We ran DFT (r2SCAN) on V₂PdPt₉ in #123 and found that its compression modulus is 251 GPa.
When MgVO(AsO₄) in #19 is calculated with DFT (r2SCAN), the compression modulus is 64 GPa.
When MgAl₆O₁₀ in #8 is calculated with DFT (r2SCAN), the compression modulus is 207 GPa.
When Ca5MgPd6 in Immm is calculated with DFT (r2SCAN), the compression modulus is 65 GPa.
When TaPt₃ in #11 is calculated with DFT (r2SCAN), the compression modulus is 285 GPa.
We ran DFT (r2SCAN) on LaMg3P3 in P63/mmc and found that its compression modulus is 64 GPa.
We ran DFT (r2SCAN) on CaIn in #139 and found that its compression modulus is 38 GPa.
When IrNb₉S₂₀ in #2 is calculated with r2SCAN+rVV10, the compression modulus is 42 GPa.
When Cu₂Cr₃TaS₈ in #166 is calculated with DFT (r2SCAN), the compression modulus is 97 GPa.
We ran r2SCAN+rVV10 on Bi3In3Se8 in R-3m and found that its compression modulus is 52 GPa.
We ran DFT (r2SCAN) on Sc₈AsSe₃S₄ in #166 and found that its compression modulus is 96 GPa.
When Ca₃Co₂O₇ in #9 is calculated with r2SCAN+U, the compression modulus is 135 GPa.
We ran DFT (r2SCAN) on CaY₃Ag₄ in #123 and found that its compression modulus is 63 GPa.
We ran DFT (r2SCAN) on PtAlSi in #216 and found that its compression modulus is 166 GPa.
When Sr₂MgPt₇P₃ in #119 is calculated with DFT (r2SCAN), the compression modulus is 149 GPa.
We ran DFT (r2SCAN) on La₂Cu₂AsO₂Te in #99 and found that its compression modulus is 75 GPa.
When TiNbO₄ in #2 is calculated with r2SCAN+U, the compression modulus is 195 GPa.
We ran DFT (r2SCAN) on BaMg₅Cu₂ in #71 and found that its compression modulus is 38 GPa.
When La2Fe3CoSi4 in P-4m2 is calculated with DFT (r2SCAN), the compression modulus is 100 GPa.
We ran DFT (r2SCAN) on Sr₃B₆O₁₁(OH)₂ in #2 and found that its compression modulus is 90 GPa.
We ran r2SCAN+rVV10 on BiScTe3 in R3m and found that its compression modulus is 31 GPa.
We ran DFT (r2SCAN) on SrCaCuGe₂Si in #69 and found that its compression modulus is 64 GPa.
We ran DFT (r2SCAN) on Co₂Ni₂Pt in #12 and found that its compression modulus is 216 GPa.
We ran DFT (r2SCAN) on Ba₂Ir₂Sn₂B in #12 and found that its compression modulus is 46 GPa.